| Compound | Space group | System | Theory | Heat of solution of Si [eV] | Heat of solution of Si at saturation [eV] | Change of volume by one atom of Si [Å³] |
|---|---|---|---|---|---|---|
| FeCo2B | Pnma | Si as a dilute alloying solute | r2SCAN meta-GGA | -0.08 | 1.14 | -1.0 |
| rock salt HfN | Fm-3m | Si as a dilute alloying solute | r2SCAN meta-GGA | 2.62 | 3.81 | 13.8 |
| HfZr3C4 | Pm-3m | dilute Si solute | r2SCAN meta-GGA | 1.51 | 2.76 | 12.0 |
| V8GaC4 | C2/m | dilute Si solute | r2SCAN meta-GGA | -0.69 | 0.55 | -2.2 |